{"compound": "ordered MoSe1.5Te0.5", "space_group": "Cm, No. 8", "system": "freestanding sheet, 1 ML", "method": "PBE", "remark": "doubtful", "IP [eV]": 4.9}
{"compound": "Ga4P2AsSb", "space_group": "R3m, No. 160", "system": "(11-20) face, 4.1-Å-thick slab", "method": "PBE", "IP [eV]": 5.3}
{"compound": "Bi2OS2", "system": "sheet", "method": "HSE03", "IP [eV]": 5.3}
{"compound": "WMoTe4", "space_group": "Cm", "system": "sheet, 1 layer", "method": "r2SCAN+rVV10", "IP [eV]": 5.0}